Calculated properties

With DFT-r2SCAN, we obtain for NbFeRuZn (space group #119) a theoretical band gap of 0.00 eV. With DFT-HSE06, we obtain for Na₈GeP₄ (space group #227) a theoretical band gap of 1.04 eV. With DFT-HSE06, we obtain for Eu₂Co₂O₂SeS (space group #156) a theoretical band gap of 0.73 eV. Calculations on Mg2IrGa6 (space group P-3m1) with DFT-r2SCAN yield a theoretical band gap of 0.00 eV. With DFT-HSE06, we obtain for RaCo₂(PO₄)₂ (space group #148) a theoretical band gap of 3.96 eV. Calculations on C₈H₁₂Li₂N₂O₁₃ (space group #11) with DFT-HSE06 yield a theoretical band gap of 4.08 eV. Calculations on Mg₃Ir₄Al₇ (space group #12) with DFT-r2SCAN yield a theoretical band gap of 0.00 eV. Calculations on LaBiS₃ (space group #11) with DFT-HSE06 yield a theoretical band gap of 1.95 eV.